{"formula": "Ru(CH2CHCHCH2)(PhEt) adsorbed on Ru(10-15)", "case": "PhEt: ethylbenzene", "xc": "detailed balance with unit sticking on r2SCAN+rVV10//rev-vdW-DF2", "remark": "the same calculation in rev-vdW-DF2 missed its lab check on binding energies", "log10 of the desorption rate constant in s⁻¹ (200 °C)": -37.2, "log10 of the desorption rate constant in s⁻¹ (300 °C)": -27.7, "log10 of the desorption rate constant in s⁻¹ (400 °C)": -21.1}
{"formula": "Mo(N(CH3)2)4 adsorbed on Mo(321)", "xc": "detailed balance with unit sticking on rev-vdW-DF2", "remark": "this method missed its lab check on binding energies; some starts fell apart, so it may be short-lived", "log10 of the desorption rate constant in s⁻¹ (200 °C)": -23.7, "log10 of the desorption rate constant in s⁻¹ (300 °C)": -15.7, "log10 of the desorption rate constant in s⁻¹ (400 °C)": -10.2}